DFT (PBEsol) predicts that the orthorhombic CrIr3(001) surface (space group Pmmn) (thickness t = 9.3 Å) has a work function of 5.4 eV.

r2SCAN meta-GGA predicts that the tetragonal BaAu2AgGa(100) surface (space group I-4m2) (thickness t = 6.7 Å) has a surface energy of 0.7 J/m².

DFT (PBEsol) predicts that Ga substituting for Nb in AlB2-type NbB2 (space group P6/mmm) (4.17% Ga) has a density of states within about 0.4 eV of the Fermi level of 0.334 states/eV per atom.

r2SCAN+D3(BJ) gives Sb substituting for Se (site 8 of 9) in VPt4SSe9 (space group P3m1) (1 in 27) a lattice constant a of 3.707 Å, a lattice constant c of 25.99 Å, a mean distance from the doped site to its 3 nearest neighbours of 2.604 Å and a change in volume per atom of -0.292 %.

MACE-MPA-0 (machine-learned potential) predicts that a neutral Ca vacancy in CaSO4 (space group I41/a) (24-atom cell, from the pure elements) has a formation energy of 9.9 eV.

r2SCAN meta-GGA predicts that Cd substituting for Rh in VRh (space group P4/mmm) (1 in 16) has a substitution energy of 1.5 eV.

OFR2 predicts that neutral Vac(V) in tetragonal KAg2VO4 (space group I-42m) (32-atom supercell, elemental reference states) (remark: doubtful: it includes the strain energy of another functional's geometry) has a formation energy of 13.0 eV.

HSE06 hybrid DFT predicts that the (10-11) surface of AgCu2Sn4 (space group R-3m) (11.2 Å film) has a work function of 4.3 eV.

DFT (PBEsol) gives orthorhombic CoCu2Pd6 (space group Immm) a density of states within about 0.4 eV of the Fermi level of 1.270 states/eV per atom, a spin polarisation near the Fermi level of -36.47 %, a largest spin moment on one atom of 2.073 μB and an energy of mixing from CoPd8 and CoCu8 in the I4/mmm structure of -26.93 meV/atom.

DFT (PBEsol) gives monoclinic Ca2LaYGa4Ge4 (space group C2/m) a volume of 22 Å³ per atom.

TM predicts that monoclinic Pt3TeSe3S2 (space group Cm) has a theoretical band gap of 0.0 eV.

rVV10 gives neutral V(Se) (site 3 of 7) in trigonal NbW3Se7Te (space group P3m1) (cell size N_atoms = 48) a density of states within about 0.4 eV of the Fermi level of 0.347 states/eV per atom.